According to r2SCAN, GaNiV₂N (P4/mmm, No. 123) (keeping the Mn₂NiGaN lattice) has a magnetic moment of 0.00 μB per atom.
At the r2SCAN level, PtVSi (F4̄3m, No. 216) (keeping the TaPtSi lattice) shows a magnetic moment of 0.33 μB per atom.